Simulation summary

Q: What does DFT-r2SCAN give for columbite-type magnesium metaniobate?
A: The specific heat capacity at room temperature is 0.547 J g⁻¹ K⁻¹.

Task: estimate the DFT-r2SCAN result for Zn2GeSiN4 (P21).
Answer: average phonon frequency of the Zn atoms 189 cm⁻¹, average phonon frequency of the Ge atoms 288 cm⁻¹, average phonon frequency of the Si atoms 521 cm⁻¹ and average phonon frequency of the N atoms 618 cm⁻¹

Q: What does DFT-r2SCAN give for defect chalcopyrite cadmium gallium sulfide?
A: The Cd RMS displacement per axis at 298 K is 0.122 Å, the Ga RMS displacement per axis at 298 K is 0.102 Å and the S RMS displacement per axis at 298 K is 0.106 Å.

Q: What does DFT-r2SCAN give for BaSbAsO₆ (P312)?
A: The average on-site IFC (Ba) is 90 N/m, the average on-site IFC (Sb) is 617 N/m, the average on-site IFC (As) is 544 N/m and the average on-site IFC (O) is 245 N/m.

Task: estimate the DFT-r2SCAN result for BiScTeO₆ (P3̄1c).
Answer: static εr 28.7

Task: estimate the HSE06 + SOC result for electrons in Ag3SbS4 (I-42m).
Answer: max. power factor/τ (T = 300 K) 1.6 ×10¹⁰ W/(m K² s), max. power factor/τ (T = 600 K) 5.2 ×10¹⁰ W/(m K² s) and max. power factor/τ (T = 900 K) 13 ×10¹⁰ W/(m K² s)

Q: What does DFT-r2SCAN give for NbP2S8 (P-4n2)?
A: The average phonon frequency of the Nb atoms is 226 cm⁻¹, the average phonon frequency of the P atoms is 399 cm⁻¹ and the average phonon frequency of the S atoms is 258 cm⁻¹.

Q: What does DFT-r2SCAN give for HfTe₃O₈ (Ia3̄) (remark: has imaginary modes)?
A: The most imaginary phonon frequency is -69 cm⁻¹ and the phonon cut-off frequency ν_max is 882 cm⁻¹.

Q: What does r²SCAN+rVV10 and r²SCAN give for AgCd₂InSe₄ (I4̄2m)?
A: The orientationally averaged clamped-ion permittivity is 7.33.

Task: estimate the r²SCAN+rVV10 result for YInS3 (P21/m) (at 300 K).
Answer: median phonon MFP for thermal transport 48 nm, thermal-conductivity-weighted median phonon group velocity 2.1 km s⁻¹ and median τph (heat carriers) 19 ps

Task: estimate the r²SCAN+rVV10 result for antimony(III) sulfide (Sb₂S₃) (P2₁/c) (300 K).
Answer: third-order force as a percentage of the second-order force for classical thermal displacements 18, percent of heat-carrying phonon scattering due to four-phonon processes 10 and coherence contribution to lattice thermal conductivity in percent 7

Task: estimate the r²SCAN+rVV10 result for SiS2-type beryllium dibromide (300 K).
Answer: median phonon group velocity (heat-carrying modes, κ_max direction) 2.7 km s⁻¹ and median relaxation time of heat-carrying phonons along the highest-κ direction 4.6 ps

Task: estimate the r²SCAN+rVV10 result for YPSe₂S₂ (P1̄) (600 K).
Answer: intragrain lattice thermal conductivity along a for a grain size of 100 nm 1.3 W/(m·K), phonon thermal conductivity in the b direction inside one 100 nm grain 1.0 W/(m·K) and c-axis lattice thermal conductivity of a single 100 nm grain 0.38 W/(m·K)

Q: What does r²SCAN+U give for BaCoIrO6 (P312)?
A: The ΔE_hull is 40 meV/atom and the calculated density is 6.36 g/cc.

Q: What does r²SCAN+U give for Na₂Co(SeO₄)₂·2H₂O (P1̄)?
A: The computed direct band gap is 3.60 eV.

Task: estimate the DFT-r2SCAN result for SrLaInO₄ (Pca2₁).
Answer: Ps 3.5 μC/cm2, upper bound on the polarization switching barrier 46.6 meV/atom, polar double-well depth (upper bound) 46.6 meV/atom, upper limit of the intrinsic coercive field 207 MV/cm and total-energy difference E(nonpolar reference) − E(polar) 46.6 meV/atom